{"compound": "first transition state (TS1) for HF₂⁻ attack on Si(GeH₃)(OH)₂-GeH₃ (a cluster representing SiGe) leading to Si–Ge bond rupture in water", "system": "6 further explicit waters, etchant at 1 mol/L, associative path; at this point: Si-F forms", "method": "ωB97M-V/SMD//B3LYP-D4", "Si-Ge Wiberg bond order (bond to the leaving group)": 0.91, "intrinsic atomic orbital charge on the central Si [e]": 1.15, "intrinsic atomic orbital charge on the leaving Ge [e]": 0.17, "Si-F Wiberg bond order (forming bond)": 0.20}
{"compound": "diamond-cubic germanium", "system": "Co_Ge, at the measured lattice, charge -2, spin 3/2, about Td symmetry, nucleus: Ge with 4 Ge at 2.44 to 2.46 Å, 3.97 Å from the atom with the most spin, mean of 12 alike", "method": "HSE06", "remark": "the isotropic part lacks core polarization", "isotropic ⁷³Ge hyperfine coupling a [MHz]": -4.06, "axial ⁷³Ge hyperfine coupling b (A∥ = a + 2b) [MHz]": -0.21}